First-principles data

According to r2SCAN+rVV10, ZnSnF6 [R-3] has an elastic shear modulus of 30 GPa and a tensile modulus of 71 GPa.

According to r2SCAN, ErCo2Si2 [No. 139] has an elastic shear modulus of 111 GPa and a tensile modulus of 271 GPa.

According to r2SCAN+rVV10, Sb(TeO3)Cl [No. 62] has an elastic shear modulus of 14 GPa and a tensile modulus of 37 GPa.

At the PBEsol level, Pm4HgSe3 [No. 139] shows an elastic shear modulus of 39 GPa and a tensile modulus of 99 GPa.

According to r2SCAN, Sc3Mg4Al [No. 71] has an elastic shear modulus of 33 GPa and a tensile modulus of 82 GPa.

At the r2SCAN level, CaLaFeTiO6 [No. 4] shows an elastic shear modulus of 88 GPa and a tensile modulus of 224 GPa.

According to r2SCAN, HgGeS [No. 11] has an elastic shear modulus of 6 GPa and a tensile modulus of 16 GPa.

According to r2SCAN+rVV10, In2Se3 [No. 164] has an elastic shear modulus of 18 GPa and a tensile modulus of 46 GPa.